DFT results

formula, symmetry, case, functional, remark, result
Cs2KRhCl6, Fm-3m, "(110) surface, 14.9 Å film", PBEsol, -, VBM depth below vacuum 5.3 eV
gold silver bismuth selenide AuAgBiSe3, "P21/m, no. 11", "(010) facet, slab thickness = 6.1 Å", vdW-DF, -, electronic density of states near the Fermi level (within about 0.2 eV) 0.194 states/eV per atom
scandium platinum aluminum silicide Sc2Pt4AlSi3, "P-4m2, no. 115", "indium substitutional on silicon (In_Si) (8-fold site), 1 in every 12 substituted", HSE06, -, substitution energy E_sub 1.0 eV
BaRh2Zn2, I4/mmm, "Sr substituting for Ba, 1 in 5", r²SCAN, -, substitution energy E_sub -0.2 eV
platinum silicide Pt3Si, "I4/mcm, no. 140", -, r2SCAN+SOC, -, electronic density of states near the Fermi level (within about 0.4 eV) 0.334 states/eV per atom
In4Ga3P7, Cm, "neutral Ga vacancy (site 2 of 3), 42-atom cell", HSE06, -, calculated maximum gap around the Fermi energy 0.866 eV; calculated ε(lowest unoccupied) − ε(highest occupied) 0.000 eV
CeNiAs, P-6m2, -, r²SCAN, -, largest local spin magnetic moment μ_spin 0.878 μB
SbSe, "C2/m, no. 12", -, MACE-MPA-0 (machine-learned potential), doubtful: it includes the strain energy of another functional's geometry, heat of formation -0.1 eV per atom